DFT results

Q: What does PBE0-D3(BJ)//ωB97X-D3(BJ) give for the gas-phase ion-pair formation e⁻ + Si(NH2)(NMe2)3 → Si(NMe2)3⁺ + NH2⁻ + e⁻ (remark: not checked against measurements)?
A: The thermochemical threshold energy at 0 K is 8.98 eV.

Q: What does ωB97M-V//ωB97X-D3(BJ) give for the gas-phase dissociative electron attachment e⁻ + Ni(CO)(CNMe) → Ni(CO) + CNMe⁻ (as loosely held pieces) (CNMe: methyl isocyanide) (remark: not checked against measurements)?
A: The thermochemical threshold energy at 0 K is 2.13 eV.

Q: What does PBE0-D3(BJ)//ωB97X-D3(BJ) give for the gas-phase dissociative ionization e⁻ + SnCl4(PMe3) → SnCl3(PMe3) + Cl⁺ + 2 e⁻ (remark: not checked against measurements)?
A: The thermochemical threshold energy at 0 K is 16.27 eV.

Task: estimate the r2SCAN-D4//ωB97X-D3(BJ) result for the gas-phase dissociative ionization e⁻ + SnCl2(NEtMe) → SnCl2 + NEtMe⁺ (rearranged) + 2 e⁻ (remark: not checked against measurements).
Answer: thermochemical threshold energy at 0 K 6.45 eV

Task: estimate the B2GP-PLYP-D3(BJ)//ωB97X-D3(BJ) result for the gas-phase dissociative electron attachment e⁻ + TiMeCl3 → TiCl3⁻ + CH3 (remark: not checked against measurements).
Answer: thermochemical threshold energy at 0 K 0.31 eV

Task: estimate the B2GP-PLYP-D3(BJ)//ωB97X-D3(BJ) result for the gas-phase dissociative electron attachment e⁻ + SiClI → SiI + Cl⁻ (remark: not checked against measurements).
Answer: thermochemical threshold energy at 0 K 0.73 eV

Q: What does B2GP-PLYP-D3(BJ)//ωB97X-D3(BJ) give for the gas-phase dissociative electron attachment e⁻ + HtBu-amd → (CH3)3CNHC(CH2)NC(CH3)3⁻ + H (parent molecule: N,N'-di-tert-butylacetamidine) (remark: not checked against measurements)?
A: The thermochemical threshold energy at 0 K is 2.66 eV.

Q: What does PBE0-D3(BJ)//ωB97X-D3(BJ) give for the gas-phase dissociative electron attachment e⁻ + Si(iBu)F3 → SiF3 + iBu⁻ (remark: not checked against measurements)?
A: The thermochemical threshold energy at 0 K is 4.12 eV.

Q: What does ωB97M-V//ωB97X-D3(BJ) give for the gas-phase dissociative electron attachment e⁻ + BMe2(NMe3) → BMe2⁻ + NMe3 (remark: not checked against measurements)?
A: The thermochemical threshold energy at 0 K is 0.94 eV.

Task: estimate the PBE0-D3(BJ)//ωB97X-D3(BJ) result for formation of rearranged Hf(SiH3)3⁺ from Hf(SiH3)4 by electron impact in the gas phase (other products: SiH3 + 2e⁻) (remark: not checked against measurements).
Answer: thermochemical threshold energy at 0 K 9.15 eV

Task: estimate the PBE0-D3(BJ)//ωB97X-D3(BJ) result for Cl-atom loss on electron ionization of gaseous MoClBr2 (products: MoBr2⁺ + Cl + 2 e⁻) (remark: not checked against measurements).
Answer: thermochemical threshold energy at 0 K 12.34 eV

Q: What does PBE0-D3(BJ)//ωB97X-D3(BJ) give for dissociative electron attachment to gas-phase AlH(OH2) yielding rearranged Al(OH2)⁻ and H (remark: not checked against measurements; a structure keeps a stray imaginary mode)?
A: The thermochemical threshold energy at 0 K is 0.26 eV.

Q: What does CCSD(T)//ωB97X-D3(BJ) give for the gas-phase dissociative ionization e⁻ + InEtCl → InEt + Cl⁺ + 2 e⁻ (remark: not checked against measurements)?
A: The thermochemical threshold energy at 0 K is 15.71 eV.

Q: What does CCSD(T)//ωB97X-D3(BJ) give for the gas-phase ion-pair formation e⁻ + Ru(CO)2(CNMe) → Ru(CO)2⁺ + CNMe⁻ (as loosely held pieces) + e⁻ (CNMe: methyl isocyanide) (remark: not checked against measurements)?
A: The thermochemical threshold energy at 0 K is 9.68 eV.

Task: estimate the r2SCAN-D4//ωB97X-D3(BJ) result for the EI fragmentation MoCl5(NCO) + e⁻ → [NCO]⁺ + MoCl5 + 2e⁻ (gas phase) (remark: not checked against measurements).
Answer: thermochemical threshold energy at 0 K 13.69 eV

Q: What does CCSD(T)//ωB97X-D3(BJ) give for the gas-phase electron-impact dissociative ionization MoH4 + e⁻ → MoH3⁺ (rearranged) + H + 2e⁻ (remark: not checked against measurements)?
A: The thermochemical threshold energy at 0 K is 9.93 eV.